DFT results

We ran r2SCAN ΔSCF on r2SCAN+rVV10 geometries on a surface Zr atom (bonded to 6 O, and to F of the adsorbate; 0.8 Å below the adsorbate-free surface's top heavy atom; one of 2 alike) beside reacted CF2 (split into CF (on O and Zr) and F (on Zr)) on bare monoclinic ZrO2(-111) (coverage 0.75 per nm²) (remark: its lab check passed, but had no case like this; its calibration, in a metal, may not carry over; other products may be lower; less sure for a transition metal in a compound) and found that its Zr 3d5/2 core-level binding energy (CLBE, from the surface's pre-adsorption vacuum level, aligned to one measured peak) is 186.73 eV.